{"formula": "gaseous InO⁺", "case": "in loosely held pieces, cation of: indium monoxide", "xc": "ωB97M-V//ωB97X-D3(BJ)", "ground-state spin multiplicity": 3}
{"formula": "TiN(111), with a full layer of O in the places of the next N, and H on one O in three", "case": "surface O atom (bonded to 3 Ti; 0.1 Å below the adsorbate-free surface's top heavy atom) beside intact adsorbed MoCl5, coverage 1.08 per nm²", "xc": "r²SCAN+rVV10", "remark": "an idealized termination; may be in another magnetic state; a bond of the surface opens", "shortest bond length O-Ti [Å]": 1.88, "longest bond length O-Ti [Å]": 2.00}
{"formula": "reaction Co(CO)* → Co* + CO* on Co/Si-terminated CoSi(100) precovered with 13.7 Si per nm²", "case": "cell cross-section 1.17 nm^2", "xc": "harmonic transition-state theory on rev-vdW-DF2", "remark": "this method missed its lab check on clean surfaces' barriers; the barrier may be too high, as the path starts above the reactants' lowest state; the saddle has no imaginary mode on a rigid slab", "log10 of the forward rate constant in s⁻¹ (200 °C)": -3.5, "log10 of the forward rate constant in s⁻¹ (300 °C)": -0.8, "log10 of the forward rate constant in s⁻¹ (400 °C)": 1.2}
{"formula": "transition state in the aqueous cleavage of the Si-Cl bond of Si(OSiH3)3-Cl (a cluster model of SiO2 with leftover Cl) by HF", "case": "3 further explicit waters, etchant at 1 mol/L, direct path with no adduct; at this point: Si-F forms, Si-Cl breaks and H transfer", "xc": "B3LYP-D4/C-PCM", "Si-Cl distance (bond to the leaving group) [Å]": 2.151, "magnitude of the imaginary frequency [cm-1]": 189, "Si-F distance (forming bond) [Å]": 2.259, "angle between the forming bond and the bond to the leaving group [degrees]": 179}
{"formula": "SiIN(C(CH3)(NCH3))(CH3) adsorbed on Ru/Si-terminated CsCl-type RuSi(110)", "xc": "rev-vdW-DF2", "shortest bond from adsorbate N to surface Si [Å]": 1.90, "shortest bond from adsorbate Si to surface Ru [Å]": 2.34, "shortest bond from adsorbate Si to surface Si [Å]": 2.77, "longest C-N bond length within the adsorbate [Å]": 1.47, "C-C bond length within the adsorbate [Å]": 1.50, "N-Si bond length within the adsorbate [Å]": 1.85}
{"formula": "an isolated pair of neutral Rb and Os atoms", "case": "lowest electronic state found, spin-unrestricted", "xc": "scalar-relativistic r²SCAN", "net number of unpaired spins (0.8 Å apart)": 1, "net number of unpaired spins (0.9 Å apart)": 1, "net number of unpaired spins (1 Å apart)": 1, "net number of unpaired spins (1.1 Å apart)": 1, "net number of unpaired spins (1.2 Å apart)": 1, "net number of unpaired spins (1.3 Å apart)": 1}
{"formula": "magnesium-doped tetragonal HfO₂ (space group P42/nmc) with Mg on 3.12% of its cation sites and compensating vacancies on 1.56% of its O sites", "case": "0% biaxial strain relative to the polar phase's (001) plane, lowest-energy orientation for this phase, one Hf₃₁MgO₆₃ SQS cell", "xc": "r²SCAN+rVV10", "remark": "the tetragonal cell is distorted, and is tetragonal only on average; the atoms moved further after the cell was relaxed, which leaves some stress", "density [g/cm³]": 10.275, "effective polar phonon frequency [cm-1]": 232}
{"formula": "reaction IrCp(CO)2(g) + 1/2 HCHO(g) → Ir(s) + CpH(g) + 5/2 CO(g)", "xc": "RPBE//rev-vdW-DF2", "remark": "this method missed its lab check, putting depositions too far uphill", "electronic reaction energy [eV]": 1.41, "reaction free energy with each gas at 1 bar (200 °C) [eV]": -0.10, "reaction free energy with each gas at 1 bar (300 °C) [eV]": -0.38, "reaction free energy with each gas at 1 bar (400 °C) [eV]": -0.67}
{"formula": "AlH(CH₃CH(CH₃)O) adsorption on Al-terminated Al₃Ti(110)", "xc": "optB88-vdW//rev-vdW-DF2", "remark": "the same calculation in rev-vdW-DF2 missed its lab check", "formation energy (against Al(s), CH4(g), H2O(g) and H2(g)) [eV]": -0.22}
{"formula": "elemental silicon (Si)", "case": "Mnᵢ-B_Si associate, charge 0, spin 2, about Cs symmetry, nucleus: Mn with 1 B at 2.25 Å and 9 Si at 2.41 to 2.81 Å, part of the defect and with the most spin", "xc": "hybrid DFT (HSE06)", "remark": "not checked against measurements", "quadrupole coupling eQVzz/h of ⁵⁵Mn [MHz]": -31.9, "field-gradient asymmetry η": 0.23}
{"formula": "solid Ga(CH5N)H3 (CH5N has SMILES CN)", "case": "molecular crystal, space group C2/c, 4 formula units per primitive cell", "xc": "rev-vdW-DF2", "density [g/cm³]": 1.598, "lattice constant along the unique axis [Å]": 4.926, "lowest optical phonon wavenumber at Γ [cm-1]": 50}
{"formula": "amorphous InGaZnO4 of low density (5.53 g/cm³)", "case": "Ga atom (bonded to 4 O; 3.42 Å from the defect) (the lower in coupling of 2 such) at interstitial H (charge +1; as a hydroxyl; nearest metals Ga at 2.3 Å, Zn at 2.6 Å, Zn at 2.7 Å, Ga at 2.9 Å and In at 3.1 Å)", "xc": "HSE06 on r²SCAN geometries", "remark": "such values missed their lab check; a learned potential made the glass", "quadrupole coupling C_Q of ⁷¹Ga [MHz]": -13.6}
{"formula": "amorphous multicomponent oxide with In, Ga and Zn cations in a mole ratio of 2:1:1", "case": "O atom (bonded to 2 In and 1 Ga; 2.60 Å from the defect) at an O vacancy holding one H (charge -1; as H on metal; the missing O was bonded to 1 In, 1 Ga and 2 Zn; nearest metals In at 1.8 Å, Zn at 2.0 Å, Zn at 2.3 Å, Ga at 2.7 Å and Ga at 3.5 Å)", "xc": "HSE06 on r²SCAN geometries", "remark": "such values missed their lab check; a learned potential made the glass; it may ionize in a larger cell; metals trap two of the electrons, and in HSE06 such forms are almost never as stable as charge +1; the sign means little, as η is near 1", "quadrupole coupling C_Q of ¹⁷O [MHz]": -3.56}
{"formula": "pristine NiSi(010) in the Pnma setting with b as the smallest lattice parameter", "case": "surface Si atom (bonded to 5 Ni and Si, and to N of the adsorbate; 1.6 Å below the adsorbate-free surface's top heavy atom) beside reacted NF3 (split into N (on Ni and Si) and 3 × F (on Si)), surface concentration Γ = 0.89 nm⁻²", "xc": "PBEsol ΔSCF on r²SCAN+rVV10 geometries", "remark": "its lab check passed, but had no case like this; the thin slab distorts; the surface is metastable, as it has a lower form; other products may be lower", "core-level Si 2p3/2 binding energy (from the Fermi level, calibrated to one measured line) [eV]": 99.97, "core-level Si 2p3/2 binding-energy shift (relative to the substrate's own line) [eV]": 0.21}
{"formula": "quartz (silicon(IV) oxide)", "sg": "P3₂21", "case": "point defect Os_Si, total spin moment of 3 μB in the -1 charge state and 2 μB in the -2 charge state, with a metastable structure in the -2 charge state", "xc": "hybrid DFT (HSE06)", "mass-weighted displacement ΔQ between the charge states (-1/-2) [amu^½ Å]": 3.44, "largest displacement of an atom between the charge states (-1/-2) [Å]": 0.30}
{"formula": "gas-phase reaction Ga(OtBu) → Ga + OtBu", "xc": "ωB97M-V//PBE0-D3(BJ)", "remark": "not checked against measurements", "bond dissociation enthalpy at 298 K [kJ/mol]": 399.1, "Gibbs energy of reaction at 298 K and 1 bar [kJ/mol]": 365, "Gibbs energy of reaction at 500 K and 1 bar [kJ/mol]": 339, "Gibbs energy of reaction at 700 K and 1 bar [kJ/mol]": 312}
{"formula": "Zr₂Cd", "sg": "I4/mmm", "case": "r²SCAN geometry", "xc": "PBEsol + Boltzmann transport with a constant relaxation time", "remark": "the same calculation in r2SCAN missed its lab check on Hall coefficients for a constant mean free path; a component's sign depends on the scattering that is assumed", "ordinary weak-field Hall coefficient at 295 K (negative if electron-like) (field along a) [×10⁻¹⁰ m³/C]": 6.32, "ordinary weak-field Hall coefficient at 295 K (negative if electron-like) (field along c) [×10⁻¹⁰ m³/C]": -0.742, "ordinary weak-field Hall coefficient at 295 K (negative if electron-like) (averaged over directions) [×10⁻¹⁰ m³/C]": 3.97}
{"formula": "Ti₇Br₁₆", "sg": "Pnnm", "xc": "r²SCAN+rVV10//rev-vdW-DF2", "remark": "not checked against measurements; has imaginary modes; open d shells are described poorly without a U", "formation energy (from solid Ti and Br₂ gas) [eV per atom]": -1.62}
{"formula": "free-standing (100) slab of polar orthorhombic (Pca21) ZrO₂ with 6 cation layers", "case": "polar axis along c, 1×2 supercell, clean surfaces, 2 Al substituting for Zr in the second cation layer, 1 O vacancy, both per 51 Å² supercell", "xc": "r²SCAN+rVV10", "remark": "this method missed its lab check; the doped film is only metastable; includes the doped film's leaving its phase with the dopants in the middle", "segregation energy from the film's middle (negative if favorable) [eV per Al]": 0.052}
{"formula": "P2O5-SiO2 glass with an atomic ratio Si:P of 8:1 (model composition Si₃₂P₄O₇₄)", "case": "reaction P-O + H2O → P-OH + H-O of one molecule with one P-O bond, at one 1.58 Å bond picked for a low transition state and for a low product, with the attacked P bonded to 4 O, and the leaving O to 1 P and 1 Si at an angle of 147° to the bond, before the molecule comes", "xc": "r²SCAN+rVV10", "remark": "the glass is a bond-switching model", "Bader charge of the attacked P [e]": 3.76, "Bader charge of the leaving O [e]": -1.60}
{"formula": "AlN(0001) with three NH₂ and one NH₃ per four surface Al atoms", "case": "reaction N-H* + MoOCl4 → N-MoCl4(OH)*, at a gas pressure of 10 Pa, in a 1.00 nm² simulation cell", "xc": "transition-state theory on r²SCAN+rVV10", "remark": "this method missed its lab check on sticking probabilities; an electron probably moves on adsorption; other bonds change too; the adsorbed molecule is an ion; the polar slab has an unscreened field; the product can fall back, so it assumes a further step that takes 1 s; with estimated vibrations", "log10 of the net rate per site in s⁻¹, ignoring competing reactions (150 °C)": -5.2, "log10 of the net rate per site in s⁻¹, ignoring competing reactions (250 °C)": -6.8, "log10 of the net rate per site in s⁻¹, ignoring competing reactions (350 °C)": -8.0, "log10 of the net rate per site in s⁻¹, ignoring competing reactions (450 °C)": -8.8}
{"formula": "Al(CH₃)₂F* on Rh(111)", "xc": "rev-vdW-DF2", "remark": "this method missed its lab check on binding energies; some starts fell apart, so it may be short-lived", "harmonic free energy of adsorption at 10 Pa (200 °C) [eV]": -0.61, "harmonic free energy of adsorption at 10 Pa (300 °C) [eV]": -0.34, "harmonic free energy of adsorption at 10 Pa (400 °C) [eV]": -0.07}
{"formula": "rearranged F-containing amorphous HfO₂ after replacement of 5.0 O/nm² with 2 F each", "case": "reaction O(surface) + 2 HF(g) → 2 F(surface) + H2O(g), 1.20 nm^2 surface supercell", "xc": "r²SCAN+rVV10", "remark": "not checked against measurements; a rebuilt layer, which a real surface needn't reach; one patch of a glass that a learned potential made", "mean reaction energy (from zero up to this coverage) [eV]": -1.58, "mean reaction energy (from 3.3 per nm² up to this coverage) [eV]": -1.35}
{"formula": "reaction CuCl* → Cu* + Cl* on Al-terminated θ-CuAl2(001) precovered with 2.7 Al per nm²", "case": "cell cross-section 1.46 nm^2", "xc": "optB88-vdW//rev-vdW-DF2", "remark": "the same calculation in rev-vdW-DF2 missed its lab check on clean surfaces' barriers; the saddle has no imaginary mode on a rigid slab", "reverse activation barrier from the separately adsorbed products [eV]": 0.37, "energy of the transition state relative to the gas-phase reactant [eV]": -3.82}